| compound | symmetry | system | method | result |
|---|---|---|---|---|
| SrCo2Ga2B | P4/mmm, #123 | - | r2SCAN | electronic density of states at the Fermi level N(E_F) 0.33 per eV per atom |
| In6IrO12 | R-3 | 193Ir Mössbauer spectrum | r2SCAN | Ir IS vs. Ir metal 0.80 mm/s |